Q: What does LAK on r2SCAN geometries give for a Zn atom (bonded to 4 O and 1 H; to 5 O without the defect; 1.79 Å from the defect) at an O vacancy holding one H (charge +1; as H on metal; the missing O was bonded to 1 In, 1 Ga and 2 Zn; nearest metals Zn at 1.9 Å, Zn at 1.9 Å, In at 2.2 Å, Ga at 2.5 Å and Ga at 3.6 Å) in amorphous 1:4:1 indium-gallium-zinc oxide (remark: such values missed their lab check; a learned potential made the glass)?
A: The quadrupole coupling C_Q of ⁶⁷Zn is -19.7 MHz.

Q: What does LAK on r2SCAN geometries give for a Zn atom (bonded to 4 O at 1.92 to 2.11 Å) in amorphous indium-zinc oxide (1:2 In:Zn) (no defects, quench #3) (remark: such values missed their lab check; a learned potential made the glass)?
A: The quadrupole coupling C_Q of ⁶⁷Zn is -24.1 MHz.

Task: estimate the HSE06 on r2SCAN geometries result for a Zn atom (bonded to 4 O; 3.32 Å from the defect) (the lower in coupling of 2 such) at an O vacancy holding one H (charge -1; as H on metal; the missing O was bonded to 2 In and 1 Ga; nearest metals Ga at 1.6 Å, In at 1.7 Å, In at 2.4 Å, Zn at 3.3 Å and Zn at 3.7 Å) in amorphous 5:1:6 indium-gallium-zinc oxide (remark: such values missed their lab check; a learned potential made the glass; it may ionize in a larger cell; metals trap two of the electrons, and in HSE06 such forms are almost never as stable as charge +1).
Answer: quadrupole coupling C_Q of ⁶⁷Zn 23.5 MHz

Task: estimate the HSE06 on r2SCAN geometries result for a Zn atom (neighbours O at 1.88, 1.93 and 1.99 Å; H at 1.65 Å; nearest metal Ga at 2.88 Å; 1.65 Å from the defect) at an O vacancy holding one H (charge +1; as H on metal; the missing O was bonded to 1 Ga and 2 Zn; nearest metals Zn at 2.0 Å, Ga at 2.1 Å, Zn at 2.3 Å, Ga at 2.9 Å and Ga at 3.2 Å) in amorphous gallium-zinc oxide (1:1 Ga:Zn) (remark: such values missed their lab check; a learned potential made the glass).
Answer: quadrupole coupling C_Q of ⁶⁷Zn 16.3 MHz and field-gradient asymmetry η 0.65

Q: What does LAK on r2SCAN geometries give for a Zn atom (bonded to 4 O; 3.44 Å from the defect) at interstitial H (charge +1; as a hydroxyl; nearest metals Zn at 2.4 Å, Zn at 2.4 Å, Zn at 2.5 Å, In at 2.7 Å and Zn at 2.7 Å) in amorphous indium-zinc oxide (1:5 In:Zn) (remark: such values missed their lab check; a learned potential made the glass)?
A: The quadrupole coupling C_Q of ⁶⁷Zn is -15.1 MHz.

Q: What does r2SCAN with semicore states give for a Zn atom (bonded to 4 O at 1.87 to 2.07 Å) in amorphous gallium-zinc oxide (1:2 Ga:Zn) (no defects, quench #7) (remark: such values missed their lab check; a learned potential made the glass; the sign means little, as η is near 1)?
A: The quadrupole coupling C_Q of ⁶⁷Zn is 20.3 MHz.

Task: estimate the r²SCAN result for a Zn atom (with a share of the trapped electrons; neighbours O at 1.97, 2.12 and 2.18 Å; nearest metal Zn at 2.46 Å; 1.78 Å from the defect) at an O vacancy holding one H (charge -1; as H on metal; the missing O was bonded to 4 Zn; nearest metals Zn at 1.6 Å, Zn at 1.8 Å, Zn at 2.1 Å, Zn at 2.3 Å and Zn at 3.1 Å) in amorphous Ga-Zn oxide (Ga:Zn = 1:5) (remark: such values missed their lab check; a learned potential made the glass; it may ionize in a larger cell; metals trap two of the electrons, and in HSE06 such forms are almost never as stable as charge +1).
Answer: quadrupole coupling C_Q of ⁶⁷Zn -28.7 MHz and field-gradient asymmetry η 0.43

Q: What does r2SCAN with semicore states give for a Zn atom (bonded to 5 O at 2.02 to 2.17 Å) in amorphous 5:1:3 indium-gallium-zinc oxide (no defects, quench #6) (remark: such values missed their lab check; a learned potential made the glass)?
A: The quadrupole coupling C_Q of ⁶⁷Zn is 15.4 MHz.

Q: What does r²SCAN give for a Zn atom (bonded to 3 O and 1 H; to 4 O without the defect; 2.06 Å from the defect) at an O vacancy holding one H (charge +1; as H on metal; the missing O was bonded to 2 Ga and 1 Zn; nearest metals Ga at 1.8 Å, Zn at 2.1 Å, Ga at 2.7 Å, Ga at 3.6 Å and Ga at 3.6 Å) in amorphous gallium-zinc oxide (2:1 Ga:Zn) (remark: such values missed their lab check; a learned potential made the glass)?
A: The quadrupole coupling C_Q of ⁶⁷Zn is 39.5 MHz and the field-gradient asymmetry η is 0.14.

Q: What does LAK on r2SCAN geometries give for a Zn atom (bonded to 4 O; 3.37 Å from the defect) at interstitial H (charge +1; as a hydroxyl; nearest metals Zn at 2.4 Å, In at 2.5 Å, Zn at 2.5 Å, In at 2.6 Å and Zn at 3.0 Å) in amorphous In-Zn oxide (In:Zn = 1:3) (remark: such values missed their lab check; a learned potential made the glass)?
A: The quadrupole coupling C_Q of ⁶⁷Zn is -10.8 MHz.

Task: estimate the r²SCAN result for a Zn atom (bonded to 5 O; 2.50 Å from the defect) at interstitial H (charge -1; as a hydroxyl; nearest metals Zn at 2.4 Å, Zn at 2.5 Å, In at 2.7 Å, In at 2.9 Å and In at 3.0 Å) in amorphous 2:1:2 indium-gallium-zinc oxide (remark: such values missed their lab check; a learned potential made the glass; it may ionize in a larger cell; metals trap two of the electrons, and in HSE06 such forms are almost never as stable as charge +1; includes a lasting rearrangement of the glass).
Answer: quadrupole coupling C_Q of ⁶⁷Zn 20.5 MHz and field-gradient asymmetry η 0.54

Q: What does LAK on r2SCAN geometries give for a Zn atom (bonded to 4 O; 3.76 Å from the defect) at an O vacancy (charge 0; the missing O was bonded to 1 Ga and 3 Zn; nearest metals Zn at 1.5 Å, Ga at 2.2 Å, Zn at 2.4 Å, Zn at 2.6 Å and Ga at 3.1 Å) in amorphous 1:3:6 indium-gallium-zinc oxide (remark: such values missed their lab check; a learned potential made the glass; it may ionize in a larger cell)?
A: The quadrupole coupling C_Q of ⁶⁷Zn is 22.1 MHz.

Q: What does LAK on r2SCAN geometries give for a Zn atom (bonded to 4 O; 3.24 Å from the defect) at interstitial H (charge +1; as a hydroxyl; nearest metals Zn at 2.4 Å, In at 2.5 Å, Zn at 2.7 Å, In at 2.8 Å and Ga at 2.8 Å) in amorphous In-Ga-Zn oxide (In:Ga:Zn = 3:1:2) (remark: such values missed their lab check; a learned potential made the glass)?
A: The quadrupole coupling C_Q of ⁶⁷Zn is -25.0 MHz.

Q: What does LAK on r2SCAN geometries give for a Zn atom (bonded to 4 O; 2.30 Å from the defect) at an O vacancy holding one H (charge -1; as H on metal; the missing O was bonded to 1 In and 2 Zn; nearest metals Zn at 1.6 Å, Zn at 1.8 Å, In at 1.8 Å, Zn at 2.8 Å and In at 2.9 Å) in amorphous In-Ga-Zn oxide (In:Ga:Zn = 1:1:4) (remark: such values missed their lab check; a learned potential made the glass; metals trap two of the electrons, and in HSE06 such forms are almost never as stable as charge +1)?
A: The quadrupole coupling C_Q of ⁶⁷Zn is -31.2 MHz.

Q: What does r²SCAN give for a Zn atom (bonded to 4 O; 3.65 Å from the defect) at an O vacancy with one H 2.4 Å away (charge -1; as H on metal; the missing O was bonded to 1 In, 1 Ga and 2 Zn; the metals nearest to the vacant site are Zn at 1.5 Å, Zn at 1.6 Å, In at 2.0 Å, Ga at 3.0 Å and Ga at 3.6 Å) in amorphous In-Ga-Zn oxide (In:Ga:Zn = 1:1:2) (remark: such values missed their lab check; a learned potential made the glass; it may ionize in a larger cell; metals trap two of the electrons, and in HSE06 such forms are almost never as stable as charge +1; includes a lasting rearrangement of the glass)?
A: The quadrupole coupling C_Q of ⁶⁷Zn is 24.3 MHz and the field-gradient asymmetry η is 0.61.

Task: estimate the HSE06 on r2SCAN geometries result for a Zn atom (bonded to 3 O; 2.50 Å from the defect) at two interstitial H from a split H2 (charge 0; as one H on metal and a hydroxyl; the metals nearest to either H are Zn at 1.6 Å, Ga at 2.5 Å, Zn at 2.5 Å, Ga at 3.2 Å and In at 3.7 Å) in InGaZnO₄ (amorphous, low density, 4.75 g/cm³) (remark: such values missed their lab check; a learned potential made the glass).
Answer: quadrupole coupling C_Q of ⁶⁷Zn 55.2 MHz

Task: estimate the LAK on r2SCAN geometries result for a Zn atom (bonded to 4 O at 1.94 to 2.06 Å) in amorphous indium-zinc oxide (2:1 In:Zn) (no defects, quench #8) (remark: such values missed their lab check; a learned potential made the glass; the sign means little, as η is near 1).
Answer: quadrupole coupling C_Q of ⁶⁷Zn 16.6 MHz

Task: estimate the HSE06 on r2SCAN geometries result for a Zn atom (bonded to 4 O; 3.49 Å from the defect) at an O vacancy (charge 0; the missing O was bonded to 1 In and 2 Ga; nearest metals In at 1.3 Å, Ga at 1.8 Å, Ga at 2.4 Å, In at 3.3 Å and Zn at 3.5 Å) in amorphous 2:3:1 indium-gallium-zinc oxide (remark: such values missed their lab check; a learned potential made the glass).
Answer: quadrupole coupling C_Q of ⁶⁷Zn 16.4 MHz

Task: estimate the LAK on r2SCAN geometries result for a Zn atom (bonded to 4 O at 1.91 to 2.16 Å) in amorphous 2:1:3 indium-gallium-zinc oxide (no defects, quench #7) (remark: such values missed their lab check; a learned potential made the glass; the sign means little, as η is near 1).
Answer: quadrupole coupling C_Q of ⁶⁷Zn -13.7 MHz

Task: estimate the LAK on r2SCAN geometries result for a Zn atom (bonded to 5 O; 3.55 Å from the defect) at interstitial H (charge +1; as a hydroxyl; nearest metals Ga at 2.4 Å, Ga at 2.6 Å, Ga at 2.6 Å, In at 2.6 Å and In at 2.9 Å) in amorphous 3:2:1 indium-gallium-zinc oxide (remark: such values missed their lab check; a learned potential made the glass).
Answer: quadrupole coupling C_Q of ⁶⁷Zn -10.2 MHz

Task: estimate the r²SCAN result for a Zn atom (with a share of the trapped electrons; neighbours O at 1.98, 2.04 and 2.05 Å; nearest metal Ga at 2.44 Å; 3.76 Å from the defect) at interstitial H (charge -1; as a hydroxyl; nearest metals Zn at 2.4 Å, In at 2.7 Å, In at 3.1 Å, Ga at 3.1 Å and Ga at 3.2 Å) in amorphous 4:1:1 indium-gallium-zinc oxide (remark: such values missed their lab check; a learned potential made the glass; it may ionize in a larger cell; metals trap two of the electrons, and in HSE06 such forms are almost never as stable as charge +1; includes a lasting rearrangement of the glass).
Answer: quadrupole coupling C_Q of ⁶⁷Zn 15.5 MHz and field-gradient asymmetry η 0.37

Q: What does r²SCAN give for a Zn atom (bonded to 4 O; 2.83 Å from the defect) at interstitial H (charge -1; as a hydroxyl; nearest metals Zn at 2.3 Å, Zn at 2.4 Å, Ga at 2.6 Å, Zn at 2.8 Å and Ga at 3.1 Å) in amorphous 1:2:1 indium-gallium-zinc oxide (remark: such values missed their lab check; a learned potential made the glass; metals trap two of the electrons, and in HSE06 such forms are almost never as stable as charge +1)?
A: The quadrupole coupling C_Q of ⁶⁷Zn is 20.2 MHz and the field-gradient asymmetry η is 0.30.